Relaxed structures from a DFT study of the reaction O-H* + WF6 → O-WF5* + HF (first ligand exchange) on hydroxylated monoclinic HfO2(-111), with 2.3 terminal OH, 2.3 bridging OH and 2.3 H2O per nm²

They can include metastable forms, forms that only their symmetry keeps from distorting, and reference structures, such as a clean host or a free molecule. Many lattices were held, and may come from another functional. Learned potentials proposed many of the starting structures, and made any amorphous part.

A slab (6 F, 24 H, 36 Hf, 84 O and 1 W atoms), relaxed in r2SCAN+rVV10 with the first 54 atoms held:
151
Lattice="11.8704 0 0 -4.9449 11.0328 0 0 0 27.5" pbc="T T F"
H 5.781 0.335 6.001
H 0.175 4.016 6.001
H 6.436 7.677 6
H 2.74 1.61 6.149
H 3.403 8.965 6.148
O 3.085 2.509 6.249
H 2.27 3.106 6.204
H 9.008 5.277 6.155
H 8.532 6.772 6.205
O 3.746 9.864 6.249
H 2.931 10.46 6.204
O -2.521 6.178 6.25
O 6.57 0.337 6.549
O 7.226 7.679 6.548
O 0.965 4.016 6.55
H 7.351 2.435 6.778
H 1.745 6.111 6.779
H -3.86 9.795 6.774
O 7.866 3.129 7.224
O 2.26 6.805 7.224
O -3.345 10.486 7.223
O 10.631 0.476 7.784
O 5.025 4.154 7.785
O -0.58 7.831 7.784
O 4.208 0.469 7.934
O -1.397 4.146 7.936
O 4.867 7.824 7.935
Hf 9.511 2.274 8.338
Hf 3.906 5.952 8.338
Hf -1.699 9.63 8.337
Hf 3.778 2.548 8.42
Hf -1.828 6.225 8.42
Hf 4.438 9.903 8.42
O 8.237 0.675 8.486
O 2.632 4.353 8.487
O -2.974 8.031 8.483
Hf 6.253 0.118 8.597
O 1.75 1.951 8.561
Hf 0.649 3.796 8.598
O 8.016 5.628 8.565
Hf 6.913 7.473 8.598
O 2.41 9.307 8.561
Hf 0.501 0.396 8.899
Hf 6.766 4.074 8.9
Hf 1.161 7.751 8.899
O 5.815 2.093 9.198
O 0.21 5.771 9.199
O 6.476 9.449 9.198
O -0.583 2.231 9.48
O 5.682 5.909 9.48
O 0.077 9.586 9.479
O 8.479 3.11 9.806
O 2.873 6.789 9.806
O -2.731 10.466 9.805
O 3.742 2.847 10.444
O -1.862 6.532 10.463
O 4.405 10.217 10.453
O 6.607 0.16 10.837
O 1.014 3.836 10.834
O 7.289 7.539 10.84
O 0.206 0.278 11.029
O 6.474 3.981 11.02
O 0.861 7.656 11.02
Hf 5.465 1.996 11.346
Hf -0.144 5.672 11.355
Hf 6.119 9.352 11.35
O 4.854 7.772 11.54
O 4.203 0.412 11.617
Hf -0.266 2.287 11.614
O -1.402 4.088 11.575
Hf 6.001 5.988 11.605
Hf 0.385 9.658 11.65
O 9.652 1.678 11.83
Hf 8.511 3.493 11.802
O 4.051 5.375 11.845
Hf 2.898 7.187 11.798
O -1.572 9.038 11.81
Hf -2.693 10.83 11.827
Hf 8.38 0.1 12.031
Hf 2.789 3.785 12.013
Hf -2.803 7.453 12.054
O 1.782 1.786 12.392
O 8.042 5.505 12.389
O 2.402 9.183 12.388
O 7.235 1.938 12.546
O 1.629 5.634 12.55
O -3.987 9.288 12.622
O 4.496 2.903 12.903
O 5.12 10.205 12.939
O -1.073 6.591 12.953
O -0.228 2.69 13.605
O 6.08 6.49 13.594
O 0.355 9.963 13.696
O 8.85 3.553 13.909
O 3.211 7.257 13.914
O -2.322 10.838 14.012
O 2.424 3.705 14.119
O 8.017 0.021 14.18
O -3.068 7.428 14.204
Hf 1.475 1.71 14.502
Hf 7.734 5.402 14.495
Hf 2.119 9.07 14.527
O 0.169 0.16 14.64
O 6.47 3.868 14.604
Hf 1.994 5.647 14.749
Hf 7.619 2.023 14.766
Hf -3.679 9.359 14.783
Hf 4.467 3.306 14.915
O 0.003 5.063 14.858
O 0.902 7.467 14.948
Hf 5.102 10.607 14.949
O 5.65 1.482 14.976
Hf -1.093 6.809 15.017
Hf -1.285 3.482 15.085
Hf 4.976 7.213 15.073
O 6.288 8.823 15.054
Hf -0.559 11.002 15.222
O 9.653 1.601 15.401
O 4.026 5.358 15.389
O 3.237 1.757 15.527
O 9.472 5.279 15.587
O 3.888 8.98 15.621
O -1.597 8.947 15.949
O 1.159 10.042 16.131
O 0.371 2.613 16.168
O 6.557 6.217 16.163
H 0.909 3.318 16.593
F -3.296 10.617 16.633
H 7.116 6.807 16.698
F 8.159 8.251 16.671
O 7.524 2.54 16.754
O 1.728 5.088 16.755
O 5.203 3.529 17.033
H 0.966 9.596 16.966
H 6.108 3.06 17.099
H 5.447 4.47 17.063
H 0.418 5.891 17.138
O -0.449 6.406 17.14
O 5.767 10.852 17.147
H 11.156 0.684 17.16
H 2.515 5.074 17.308
F -1.018 10.947 17.269
H 8.117 2.125 17.385
H 6.388 10.243 17.59
H -0.332 7.169 17.731
W -2.267 9.325 17.786
F -0.401 8.821 18.178
F -2.389 7.655 18.563
F -4.001 9.509 18.605
O -1.984 10.342 19.34
H -1.101 10.735 19.383

A slab (6 F, 24 H, 36 Hf, 84 O and 1 W atoms), relaxed in r2SCAN+rVV10 with the first 54 atoms held:
151
Lattice="11.8704 0 0 -4.9449 11.0328 0 0 0 27.5" pbc="T T F"
H 5.781 0.335 6.001
H 0.175 4.016 6.001
H 6.436 7.677 6
H 2.74 1.61 6.149
H 3.403 8.965 6.148
O 3.085 2.509 6.249
H 2.27 3.106 6.204
H 9.008 5.277 6.155
H 8.532 6.772 6.205
O 3.746 9.864 6.249
H 2.931 10.46 6.204
O -2.521 6.178 6.25
O 6.57 0.337 6.549
O 7.226 7.679 6.548
O 0.965 4.016 6.55
H 7.351 2.435 6.778
H 1.745 6.111 6.779
H -3.86 9.795 6.774
O 7.866 3.129 7.224
O 2.26 6.805 7.224
O -3.345 10.486 7.223
O 10.631 0.476 7.784
O 5.025 4.154 7.785
O -0.58 7.831 7.784
O 4.208 0.469 7.934
O -1.397 4.146 7.936
O 4.867 7.824 7.935
Hf 9.511 2.274 8.338
Hf 3.906 5.952 8.338
Hf -1.699 9.63 8.337
Hf 3.778 2.548 8.42
Hf -1.828 6.225 8.42
Hf 4.438 9.903 8.42
O 8.237 0.675 8.486
O 2.632 4.353 8.487
O -2.974 8.031 8.483
Hf 6.253 0.118 8.597
O 1.75 1.951 8.561
Hf 0.649 3.796 8.598
O 8.016 5.628 8.565
Hf 6.913 7.473 8.598
O 2.41 9.307 8.561
Hf 0.501 0.396 8.899
Hf 6.766 4.074 8.9
Hf 1.161 7.751 8.899
O 5.815 2.093 9.198
O 0.21 5.771 9.199
O 6.476 9.449 9.198
O -0.583 2.231 9.48
O 5.682 5.909 9.48
O 0.077 9.586 9.479
O 8.479 3.11 9.806
O 2.873 6.789 9.806
O -2.731 10.466 9.805
O 3.741 2.846 10.441
O -1.864 6.533 10.462
O 4.407 10.219 10.451
O 6.603 0.159 10.84
O 1.014 3.833 10.829
O 7.291 7.538 10.842
O 0.207 0.276 11.031
O 6.478 3.987 11.019
O 0.859 7.656 11.022
Hf 5.464 1.998 11.346
Hf -0.14 5.669 11.346
Hf 6.12 9.351 11.349
O 4.853 7.772 11.534
O 4.204 0.413 11.629
Hf -0.264 2.284 11.611
O -1.4 4.086 11.569
Hf 6.001 5.99 11.605
Hf 0.382 9.661 11.67
O 9.655 1.678 11.832
Hf 8.513 3.496 11.799
O 4.052 5.379 11.843
Hf 2.897 7.187 11.793
O -1.573 9.035 11.813
Hf -2.69 10.827 11.835
Hf 8.38 0.102 12.023
Hf 2.789 3.787 12.006
Hf -2.801 7.452 12.056
O 1.785 1.783 12.39
O 8.045 5.509 12.399
O 2.402 9.183 12.381
O 7.24 1.944 12.532
O 1.629 5.631 12.544
O -3.989 9.286 12.628
O 4.495 2.924 12.89
O -1.077 6.571 12.944
O 5.115 10.192 12.936
O -0.227 2.692 13.601
O 6.092 6.506 13.597
O 0.344 9.948 13.727
O 8.847 3.553 13.908
O 3.216 7.254 13.908
O -2.32 10.836 14.04
O 2.417 3.703 14.113
O 8.022 0.023 14.166
O -3.029 7.451 14.225
Hf 1.474 1.702 14.497
Hf 7.733 5.4 14.501
Hf 2.12 9.06 14.511
O 0.15 0.163 14.611
O 6.472 3.873 14.609
Hf 1.999 5.642 14.743
Hf 7.613 2.021 14.754
Hf -3.693 9.372 14.786
O 5.637 1.497 14.886
Hf 4.457 3.308 14.906
O 0.001 5.05 14.861
O 0.895 7.449 14.902
Hf 5.093 10.608 14.944
Hf -1.074 6.776 14.999
Hf -1.29 3.465 15.082
Hf 4.971 7.212 15.072
O 6.284 8.826 15.076
Hf 4.413 0.009 15.297
O 9.648 1.604 15.398
O 4.019 5.356 15.376
O 3.22 1.769 15.535
O 9.473 5.266 15.597
O 3.881 8.98 15.621
O -1.637 9.033 16.102
O 1.168 9.983 16.097
O 0.364 2.596 16.168
O 6.524 6.179 16.166
H 0.905 3.285 16.609
F -3.386 10.546 16.618
H 7.073 6.753 16.726
F 8.134 8.124 16.676
O 7.464 2.411 16.757
O 1.715 5.131 16.757
O 5.183 3.524 17.019
H 5.503 4.444 17.027
H 1.321 10.056 17.042
H 6.038 2.985 17.119
H 0.417 5.946 17.141
O -0.436 6.49 17.136
O 5.732 10.869 17.145
H 11.149 0.687 17.154
F 4.559 0.44 17.307
H 2.499 5.109 17.316
H 8.103 2.062 17.383
H 6.326 10.247 17.608
H -0.276 7.277 17.686
W -2.42 9.18 17.84
H 3.634 0.163 18.323
F -0.586 8.827 18.319
F -4.152 9.405 18.642
F -2.551 7.605 18.799
O -2.096 10.697 18.777

A slab (6 F, 24 H, 36 Hf, 84 O and 1 W atoms), relaxed in r2SCAN+rVV10 with the first 54 atoms held:
151
Lattice="11.8704 0 0 -4.9449 11.0328 0 0 0 27.5" pbc="T T F"
H 5.781 0.335 6.001
H 0.175 4.016 6.001
H 6.436 7.677 6
H 2.74 1.61 6.149
H 3.403 8.965 6.148
O 3.085 2.509 6.249
H 2.27 3.106 6.204
H 9.008 5.277 6.155
H 8.532 6.772 6.205
O 3.746 9.864 6.249
H 2.931 10.46 6.204
O -2.521 6.178 6.25
O 6.57 0.337 6.549
O 7.226 7.679 6.548
O 0.965 4.016 6.55
H 7.351 2.435 6.778
H 1.745 6.111 6.779
H -3.86 9.795 6.774
O 7.866 3.129 7.224
O 2.26 6.805 7.224
O -3.345 10.486 7.223
O 10.631 0.476 7.784
O 5.025 4.154 7.785
O -0.58 7.831 7.784
O 4.208 0.469 7.934
O -1.397 4.146 7.936
O 4.867 7.824 7.935
Hf 9.511 2.274 8.338
Hf 3.906 5.952 8.338
Hf -1.699 9.63 8.337
Hf 3.778 2.548 8.42
Hf -1.828 6.225 8.42
Hf 4.438 9.903 8.42
O 8.237 0.675 8.486
O 2.632 4.353 8.487
O -2.974 8.031 8.483
Hf 6.253 0.118 8.597
O 1.75 1.951 8.561
Hf 0.649 3.796 8.598
O 8.016 5.628 8.565
Hf 6.913 7.473 8.598
O 2.41 9.307 8.561
Hf 0.501 0.396 8.899
Hf 6.766 4.074 8.9
Hf 1.161 7.751 8.899
O 5.815 2.093 9.198
O 0.21 5.771 9.199
O 6.476 9.449 9.198
O -0.583 2.231 9.48
O 5.682 5.909 9.48
O 0.077 9.586 9.479
O 8.479 3.11 9.806
O 2.873 6.789 9.806
O -2.731 10.466 9.805
O 3.744 2.856 10.443
O -1.862 6.537 10.461
O 4.408 10.221 10.452
O 6.607 0.16 10.836
O 1.015 3.835 10.83
O 7.292 7.539 10.841
O 0.206 0.278 11.032
O 6.478 3.988 11.022
O 0.86 7.656 11.021
Hf 5.463 1.999 11.347
Hf -0.14 5.668 11.345
Hf 6.122 9.35 11.352
O 4.852 7.771 11.529
O 4.202 0.415 11.609
Hf -0.265 2.287 11.612
O -1.402 4.086 11.563
Hf 6.002 5.992 11.606
Hf 0.383 9.663 11.65
O 9.655 1.678 11.839
Hf 8.512 3.498 11.8
Hf 2.898 7.186 11.796
O -1.568 9.04 11.816
Hf -2.695 10.831 11.833
O 4.055 5.378 11.854
Hf 8.381 0.1 12.026
Hf 2.789 3.786 12.014
Hf -2.8 7.458 12.058
O 1.783 1.792 12.389
O 8.046 5.514 12.401
O 2.395 9.183 12.383
O 7.237 1.943 12.535
O 1.631 5.629 12.549
O -3.988 9.286 12.627
O 4.49 2.908 12.901
O -1.076 6.568 12.94
O 5.106 10.178 12.939
O -0.222 2.708 13.6
O 6.1 6.525 13.595
O 0.352 9.989 13.707
O 8.847 3.556 13.905
O 3.218 7.259 13.911
O -2.318 10.853 14.01
O 2.424 3.701 14.133
O 8.019 0.024 14.172
O -3.011 7.467 14.228
Hf 1.472 1.705 14.499
Hf 7.731 5.405 14.502
Hf 2.128 9.068 14.514
O 0.147 0.171 14.574
O 6.466 3.882 14.597
Hf 7.616 2.028 14.754
Hf 2.005 5.65 14.75
Hf -3.677 9.383 14.806
O 5.648 1.502 14.924
Hf 4.461 3.302 14.919
O 0.005 5.057 14.867
O 0.891 7.466 14.896
Hf 5.101 10.612 14.946
Hf -1.073 6.773 14.993
Hf -1.292 3.47 15.083
Hf 4.982 7.22 15.077
O 6.299 8.834 15.111
Hf -0.536 11.019 15.243
O 9.652 1.605 15.389
O 4.027 5.362 15.38
O 3.225 1.741 15.551
O 9.475 5.266 15.587
O 3.883 8.98 15.616
O -1.627 9.209 16.078
O 1.155 9.999 16.104
O 0.363 2.603 16.168
O 6.544 6.202 16.165
H 0.897 3.292 16.615
F -3.485 10.574 16.604
O 7.506 2.51 16.743
H 7.105 6.792 16.7
F 8.227 8.108 16.685
O 1.71 5.184 16.769
O 5.198 3.543 17.022
H 5.481 4.474 17.038
H 1.129 9.77 17.038
H 6.078 3.036 17.106
O -0.472 6.533 17.133
O 5.705 10.878 17.145
H 11.107 0.703 17.166
H 0.386 6 17.154
H 2.487 5.169 17.336
F 4.732 0.648 17.392
H 8.094 2.093 17.379
H 6.312 10.264 17.604
H -0.334 7.33 17.683
W -2.409 9.299 17.865
H 3.973 0.403 18.034
F -0.519 8.877 18.238
F -4.164 9.483 18.634
O -2.006 10.803 18.638
F -2.481 7.8 18.959

A slab (6 F, 24 H, 36 Hf, 84 O and 1 W atoms), relaxed in r2SCAN+rVV10 with the first 54 atoms held:
151
Lattice="11.8704 0 0 -4.9449 11.0328 0 0 0 27.5" pbc="T T F"
H 5.781 0.335 6.001
H 0.175 4.016 6.001
H 6.436 7.677 6
H 2.74 1.61 6.149
H 3.403 8.965 6.148
O 3.085 2.509 6.249
H 2.27 3.106 6.204
H 9.008 5.277 6.155
H 8.532 6.772 6.205
O 3.746 9.864 6.249
H 2.931 10.46 6.204
O -2.521 6.178 6.25
O 6.57 0.337 6.549
O 7.226 7.679 6.548
O 0.965 4.016 6.55
H 7.351 2.435 6.778
H 1.745 6.111 6.779
H -3.86 9.795 6.774
O 7.866 3.129 7.224
O 2.26 6.805 7.224
O -3.345 10.486 7.223
O 10.631 0.476 7.784
O 5.025 4.154 7.785
O -0.58 7.831 7.784
O 4.208 0.469 7.934
O -1.397 4.146 7.936
O 4.867 7.824 7.935
Hf 9.511 2.274 8.338
Hf 3.906 5.952 8.338
Hf -1.699 9.63 8.337
Hf 3.778 2.548 8.42
Hf -1.828 6.225 8.42
Hf 4.438 9.903 8.42
O 8.237 0.675 8.486
O 2.632 4.353 8.487
O -2.974 8.031 8.483
Hf 6.253 0.118 8.597
O 1.75 1.951 8.561
Hf 0.649 3.796 8.598
O 8.016 5.628 8.565
Hf 6.913 7.473 8.598
O 2.41 9.307 8.561
Hf 0.501 0.396 8.899
Hf 6.766 4.074 8.9
Hf 1.161 7.751 8.899
O 5.815 2.093 9.198
O 0.21 5.771 9.199
O 6.476 9.449 9.198
O -0.583 2.231 9.48
O 5.682 5.909 9.48
O 0.077 9.586 9.479
O 8.479 3.11 9.806
O 2.873 6.789 9.806
O -2.731 10.466 9.805
O -1.86 6.537 10.45
O 4.411 10.214 10.45
O 3.732 2.846 10.461
O 6.616 0.179 10.839
O 1.014 3.835 10.833
O 7.283 7.53 10.84
O 0.208 0.296 11.018
O 6.466 3.964 11.02
O 0.86 7.642 11.027
Hf -0.135 5.67 11.349
Hf 5.453 2 11.352
Hf 6.128 9.354 11.354
O 4.206 0.412 11.592
Hf -0.272 2.294 11.609
O -1.404 4.086 11.572
Hf 5.998 5.977 11.614
O 4.865 7.769 11.574
Hf 0.399 9.654 11.642
O 9.638 1.689 11.831
Hf 8.512 3.5 11.8
O 4.044 5.353 11.819
Hf 2.905 7.16 11.805
Hf -2.69 10.857 11.816
O -1.554 9.048 11.86
Hf 8.392 0.092 12.024
Hf -2.816 7.453 12.034
Hf 2.784 3.772 12.052
O 1.747 1.816 12.401
O 8.026 5.486 12.372
O 2.441 9.167 12.352
O 7.218 1.947 12.594
O 1.637 5.594 12.566
O -3.953 9.323 12.566
O 4.502 2.9 12.947
O -1.129 6.529 12.921
O 5.156 10.261 12.923
O -0.249 2.683 13.632
O 6.023 6.344 13.618
O 0.46 10.041 13.653
O 8.809 3.565 13.923
O 3.256 7.252 13.917
O 2.621 0.001 14.022
O 8.031 0.002 14.166
O 2.436 3.658 14.228
O -3.208 7.342 14.158
Hf 1.425 1.738 14.53
Hf 7.745 5.412 14.513
Hf 2.161 9.042 14.487
O 0.871 7.477 14.635
O 0.213 0.151 14.721
Hf 7.569 1.979 14.718
Hf 2.004 5.693 14.794
Hf -3.601 9.342 14.768
O 6.496 3.829 14.895
Hf -1.124 6.903 14.943
O 6.286 8.789 14.897
O 5.589 1.431 15.034
Hf 4.503 3.322 14.978
O 0.047 5.078 15.017
Hf 5.128 10.595 14.955
Hf -1.296 3.534 15.107
Hf 5.007 7.214 15.102
Hf -0.593 10.807 15.197
O -1.565 8.915 15.277
O 4.069 5.317 15.366
O 9.555 1.643 15.451
O 9.483 5.304 15.614
O 3.903 9.003 15.621
O 3.179 1.717 15.915
O 1.085 9.84 16.143
O 0.254 2.562 16.162
O 6.668 6.365 16.172
H 7.192 7.037 16.641
O 1.916 6.187 16.791
O -3.891 9.192 16.802
O 7.441 1.935 16.944
H 0.786 2.912 16.898
H 1.43 10.099 17.002
O 4.551 3.211 17.113
H 0.505 6.691 17.114
O -0.451 7.066 17.072
H 6.687 10.072 17.126
O 5.882 10.699 17.077
H 11.228 0.548 17.168
F -1.352 10.742 17.173
H -0.367 8.012 17.255
H 8.201 1.598 17.431
H 6.596 1.727 17.408
H 2.4 5.657 17.432
H -3.139 9.411 17.367
F 1.634 0.974 17.793
H 4.864 3.851 17.761
W 3.382 1.708 17.941
F 2.175 3.22 17.886
F 5.24 1.094 18.017
F 3.269 0.576 19.417
F 3.934 2.793 19.38

A slab (6 F, 24 H, 36 Hf, 84 O and 1 W atoms), relaxed in r2SCAN+rVV10 with the first 54 atoms held:
151
Lattice="11.8704 0 0 -4.9449 11.0328 0 0 0 27.5" pbc="T T F"
H 5.781 0.335 6.001
H 0.175 4.016 6.001
H 6.436 7.677 6
H 2.74 1.61 6.149
H 3.403 8.965 6.148
O 3.085 2.509 6.249
H 2.27 3.106 6.204
H 9.008 5.277 6.155
H 8.532 6.772 6.205
O 3.746 9.864 6.249
H 2.931 10.46 6.204
O -2.521 6.178 6.25
O 6.57 0.337 6.549
O 7.226 7.679 6.548
O 0.965 4.016 6.55
H 7.351 2.435 6.778
H 1.745 6.111 6.779
H -3.86 9.795 6.774
O 7.866 3.129 7.224
O 2.26 6.805 7.224
O -3.345 10.486 7.223
O 10.631 0.476 7.784
O 5.025 4.154 7.785
O -0.58 7.831 7.784
O 4.208 0.469 7.934
O -1.397 4.146 7.936
O 4.867 7.824 7.935
Hf 9.511 2.274 8.338
Hf 3.906 5.952 8.338
Hf -1.699 9.63 8.337
Hf 3.778 2.548 8.42
Hf -1.828 6.225 8.42
Hf 4.438 9.903 8.42
O 8.237 0.675 8.486
O 2.632 4.353 8.487
O -2.974 8.031 8.483
Hf 6.253 0.118 8.597
O 1.75 1.951 8.561
Hf 0.649 3.796 8.598
O 8.016 5.628 8.565
Hf 6.913 7.473 8.598
O 2.41 9.307 8.561
Hf 0.501 0.396 8.899
Hf 6.766 4.074 8.9
Hf 1.161 7.751 8.899
O 5.815 2.093 9.198
O 0.21 5.771 9.199
O 6.476 9.449 9.198
O -0.583 2.231 9.48
O 5.682 5.909 9.48
O 0.077 9.586 9.479
O 8.479 3.11 9.806
O 2.873 6.789 9.806
O -2.731 10.466 9.805
O 3.742 2.848 10.444
O -1.862 6.532 10.463
O 4.405 10.217 10.453
O 6.607 0.16 10.837
O 1.014 3.835 10.834
O 7.289 7.538 10.84
O 0.206 0.278 11.029
O 6.475 3.981 11.02
O 0.862 7.656 11.02
Hf 5.465 1.996 11.346
Hf -0.144 5.672 11.355
Hf 6.119 9.352 11.351
O 4.854 7.772 11.541
O 4.203 0.412 11.617
Hf -0.265 2.287 11.613
O -1.401 4.088 11.576
Hf 6.001 5.987 11.605
Hf 0.385 9.657 11.649
O 9.652 1.678 11.829
Hf 8.511 3.493 11.802
O 4.051 5.375 11.845
Hf 2.898 7.187 11.798
O -1.572 9.038 11.809
Hf -2.693 10.829 11.827
Hf 8.38 0.1 12.031
Hf 2.789 3.785 12.012
Hf -2.803 7.454 12.055
O 1.782 1.786 12.393
O 8.042 5.505 12.39
O 2.403 9.183 12.389
O 7.235 1.939 12.546
O 1.629 5.634 12.551
O -3.988 9.288 12.623
O 4.496 2.903 12.903
O 5.121 10.207 12.938
O -1.073 6.592 12.953
O -0.228 2.688 13.605
O 6.08 6.488 13.594
O 0.356 9.963 13.695
O 8.849 3.553 13.909
O 3.211 7.256 13.915
O -2.323 10.836 14.013
O 2.424 3.705 14.119
O 8.017 0.02 14.18
O -3.068 7.428 14.208
Hf 1.475 1.71 14.502
Hf 7.735 5.402 14.496
Hf 2.119 9.07 14.528
O 0.169 0.16 14.643
O 6.47 3.868 14.607
Hf 1.995 5.646 14.749
Hf 7.62 2.023 14.767
Hf -3.68 9.36 14.787
Hf 4.467 3.306 14.915
O 0.003 5.062 14.856
O 0.903 7.466 14.949
Hf 5.101 10.606 14.948
O 5.65 1.481 14.974
Hf -1.093 6.808 15.018
O 6.285 8.823 15.049
Hf -1.285 3.482 15.084
Hf 4.976 7.212 15.072
Hf -0.558 11.003 15.22
O 9.653 1.601 15.401
O 4.026 5.357 15.391
O 3.237 1.757 15.527
O 9.473 5.278 15.588
O 3.887 8.98 15.622
O -1.6 8.944 15.951
O 1.156 10.04 16.129
O 0.371 2.613 16.168
O 6.559 6.22 16.163
H 0.909 3.318 16.591
F -3.289 10.625 16.636
H 7.117 6.813 16.696
F 8.145 8.27 16.678
O 7.522 2.534 16.755
O 1.728 5.081 16.754
O 5.201 3.523 17.035
H 0.956 9.592 16.962
H 6.106 3.054 17.101
H 5.444 4.464 17.068
H 0.422 5.888 17.135
O -0.443 6.407 17.138
O 5.768 10.856 17.146
H 11.163 0.685 17.154
H 2.515 5.063 17.307
F -1.016 10.95 17.269
H 8.126 2.134 17.386
H 6.385 10.245 17.589
H -0.318 7.176 17.72
W -2.257 9.333 17.788
F -0.383 8.82 18.163
F -2.377 7.654 18.544
F -3.978 9.526 18.622
O -1.944 10.32 19.356
H -1.054 10.697 19.398

A slab (6 F, 24 H, 36 Hf, 84 O and 1 W atoms), relaxed in r2SCAN+rVV10 with the first 54 atoms held:
151
Lattice="11.8704 0 0 -4.9449 11.0328 0 0 0 27.5" pbc="T T F"
H 5.781 0.335 6.001
H 0.175 4.016 6.001
H 6.436 7.677 6
H 2.74 1.61 6.149
H 3.403 8.965 6.148
O 3.085 2.509 6.249
H 2.27 3.106 6.204
H 9.008 5.277 6.155
H 8.532 6.772 6.205
O 3.746 9.864 6.249
H 2.931 10.46 6.204
O -2.521 6.178 6.25
O 6.57 0.337 6.549
O 7.226 7.679 6.548
O 0.965 4.016 6.55
H 7.351 2.435 6.778
H 1.745 6.111 6.779
H -3.86 9.795 6.774
O 7.866 3.129 7.224
O 2.26 6.805 7.224
O -3.345 10.486 7.223
O 10.631 0.476 7.784
O 5.025 4.154 7.785
O -0.58 7.831 7.784
O 4.208 0.469 7.934
O -1.397 4.146 7.936
O 4.867 7.824 7.935
Hf 9.511 2.274 8.338
Hf 3.906 5.952 8.338
Hf -1.699 9.63 8.337
Hf 3.778 2.548 8.42
Hf -1.828 6.225 8.42
Hf 4.438 9.903 8.42
O 8.237 0.675 8.486
O 2.632 4.353 8.487
O -2.974 8.031 8.483
Hf 6.253 0.118 8.597
O 1.75 1.951 8.561
Hf 0.649 3.796 8.598
O 8.016 5.628 8.565
Hf 6.913 7.473 8.598
O 2.41 9.307 8.561
Hf 0.501 0.396 8.899
Hf 6.766 4.074 8.9
Hf 1.161 7.751 8.899
O 5.815 2.093 9.198
O 0.21 5.771 9.199
O 6.476 9.449 9.198
O -0.583 2.231 9.48
O 5.682 5.909 9.48
O 0.077 9.586 9.479
O 8.479 3.11 9.806
O 2.873 6.789 9.806
O -2.731 10.466 9.805
O 3.74 2.842 10.445
O -1.865 6.528 10.465
O 4.404 10.216 10.453
O 6.606 0.16 10.838
O 1.012 3.835 10.833
O 7.29 7.536 10.842
O 0.206 0.278 11.028
O 6.476 3.982 11.02
O 0.862 7.654 11.019
Hf 5.465 1.995 11.349
Hf -0.144 5.672 11.354
Hf 6.118 9.352 11.351
O 4.856 7.773 11.546
O 4.206 0.41 11.629
Hf -0.266 2.286 11.612
O -1.401 4.088 11.583
Hf 6.002 5.987 11.606
Hf 0.385 9.652 11.646
O 9.65 1.679 11.826
Hf 8.51 3.493 11.804
O 4.049 5.375 11.835
Hf 2.9 7.185 11.799
O -1.575 9.035 11.799
Hf -2.694 10.826 11.825
Hf 8.379 0.102 12.031
Hf 2.789 3.786 12.011
Hf -2.804 7.451 12.06
O 1.781 1.783 12.391
O 8.041 5.503 12.402
O 2.406 9.182 12.387
O 7.235 1.942 12.548
O 1.629 5.633 12.551
O -3.988 9.287 12.623
O 4.501 2.918 12.902
O 5.123 10.216 12.936
O -1.071 6.594 12.954
O -0.235 2.68 13.605
O 6.067 6.464 13.598
O 0.345 9.922 13.691
O 8.833 3.546 13.919
O 3.212 7.251 13.917
O -2.326 10.831 14.006
O 2.418 3.699 14.115
O 8.018 0.014 14.18
O -3.063 7.433 14.218
Hf 1.473 1.709 14.5
Hf 7.728 5.402 14.516
Hf 2.125 9.06 14.525
O 0.167 0.161 14.653
O 6.463 3.862 14.696
Hf 1.999 5.641 14.748
Hf 7.612 2.015 14.779
Hf -3.686 9.365 14.788
O 5.644 1.449 14.898
Hf 4.468 3.311 14.914
O 0.004 5.056 14.856
Hf 5.097 10.601 14.948
Hf -1.086 6.801 15.018
O 0.909 7.459 14.962
O 6.28 8.824 15.025
Hf -1.289 3.477 15.083
Hf 4.983 7.199 15.088
Hf -0.556 10.989 15.196
O 9.644 1.601 15.416
O 4.028 5.342 15.383
O 3.235 1.75 15.523
O 9.477 5.275 15.59
O 3.89 8.973 15.626
O -1.594 8.954 15.966
O 6.599 6.269 16.14
O 1.162 10.043 16.12
O 0.371 2.616 16.167
H 0.907 3.329 16.583
F -3.25 10.665 16.636
H 7.145 6.852 16.692
F 8.124 8.338 16.701
O 7.463 2.472 16.779
O 1.738 5.077 16.755
H 0.954 9.584 16.946
H 6.033 2.923 17.132
O 5.033 3.155 17.096
H 0.427 5.89 17.139
O -0.439 6.406 17.144
O 5.774 10.85 17.146
H 11.159 0.684 17.15
H 2.54 5.079 17.289
F -0.977 10.991 17.272
H 8.078 2.097 17.413
H 4.57 2.389 17.461
H 6.398 10.247 17.589
H -0.306 7.181 17.716
W -2.235 9.367 17.791
F -0.356 8.836 18.15
F -2.373 7.683 18.526
F -3.934 9.611 18.644
O -1.869 10.307 19.382
H -0.941 10.569 19.454
